Computed values

Crystal & Case & Method & Mean bond length from Ti to Cl [Å] & Mean bond length from Ti to hydroxide [Å] & Mean bond length from Ti to water [Å] & Number of hydrogen bonds donated to the outer waters & Number of hydrogen bonds accepted from the outer waters \\
\hline
monocation [TiCl(OH)(H2O)4]⁺ in water solution & octahedral, doublet & B3LYP-D4/C-PCM with 12 explicit outer waters & 2.492 & 1.856 & 2.145 & 8 & 3 \\